Calculated properties

## Nb(100) (Im-3m)/Sr3SiO(010) (Pnma) interface
r2SCAN+rVV10 with HSE06 band edges results
remark: this method failed a lab check: a barrier's change between two metals on one substrate
electron barrier: 0.575 eV
hole barrier: 0.108 eV

## 1L-antimonene/Ti2CCl2 interface
r2SCAN+rVV10 results
unrelaxed work of separation: 0.212 J/m²
spacing: 3.64 Å
work function of the contact: 4.37 eV
change of vacuum level on adding the sheet: 0.0776 eV